First-principles data

- CsNbRb2Se3Te (Cm): r2SCAN (remark: doubtful: the cell and its end members may not have kept one structure) energy of mixing from Rb3NbSe3Te and Cs3NbSe3Te in the R3m structure -2.491 meV/atom